Calculated properties

Crystal  Case  Functional  Remark  Result
surface reaction CH3CH2OH_ads → CH3CH2O_ads + H_ads on Mo(110) with 10.7 × 10¹⁴ cm⁻² of preadsorbed O  1.12 nm² cell  RPBE//rev-vdW-DF2  not checked against measurements; the layer rearranges into a lower form than its reference; the layer has a lower arrangement that the search missed  surface reaction energy ΔE, each adsorbate in its own cell -0.90 eV
the reaction Al(CH3)2Cl* → Al(CH3)Cl* + CH3* on Al/Ni-terminated NiAl(110) precovered with 3.2 PF3 per nm²  0.94 nm² cell  rev-vdW-DF2  -  Al-C bond length in the transition state (breaking bond) 2.80 Å; absolute value of the transition-state imaginary frequency, frozen slab 51 cm-1; net Bader charge on the adsorbate in the activated complex 0.11 e; E_ZPE(TS) − E_ZPE(IS) -0.02 eV